| Crystal | Symmetry | System | Theory | Energy of formation [eV/atom] |
|---|---|---|---|---|
| potassium hafnium selenide K<sub>4</sub>HfSe<sub>4</sub> | P4<sub>2</sub>/nmc, No. 137 | - | r2SCAN+rVV10 | -1.50 |
| Ho2Os2Al | Immm | - | r²SCAN | -0.48 |
| sodium tantalum nitride NaTaN<sub>2</sub> | I-42d, No. 122 | - | r²SCAN | -1.08 |
| Bi<sub>23</sub>Ge<sub>2</sub>O<sub>40</sub>Sb | P1, No. 1 | - | r2SCANh | -1.33 |
| samarium gadolinium aluminum oxide SmGd<sub>3</sub>Al<sub>4</sub>O<sub>12</sub> | Pm, No. 6 | - | r²SCAN | -3.60 |
| Cu<sub>2</sub>GeS<sub>2</sub>Se | Cc, No. 9 | - | r2SCAN+rVV10 | -0.38 |
| intermetallic LuCoIn<sub>4</sub>Sn | P4/mmm, No. 123 | - | r2SCAN+rVV10 | -0.23 |
| strontium calcium bismuth sulfide Sr<sub>2</sub>Ca<sub>2</sub>Bi<sub>2</sub>S | I4/mmm, No. 139 | - | r2SCAN+rVV10 | -1.50 |
| ScTiAs | P4/nmm | - | r²SCAN | -1.12 |
| sodium monophosphide (NaP) | P2<sub>1</sub>2<sub>1</sub>2<sub>1</sub>, No. 19 | - | r2SCAN+rVV10 | -0.51 |
| INi<sub>2</sub>Te<sub>4</sub> | C2, No. 5 | - | r2SCAN+rVV10 | -0.17 |
| intermetallic La<sub>12</sub>Ni<sub>6</sub>Pb | Im-3, No. 204 | - | r²SCAN | -0.31 |
| lead diselenide (PbSe<sub>2</sub>) | I4/mcm, No. 140 | - | r²SCAN | -0.41 |
| NbIr8As23 | Pm | no spin | r²SCAN | -0.43 |
| MoGa2 | Cmcm | - | r²SCAN | -0.18 |
| Ag<sub>2</sub>CdS<sub>2</sub>Se<sub>2</sub>Sn | C2, No. 5 | - | r2SCAN+rVV10 | -0.41 |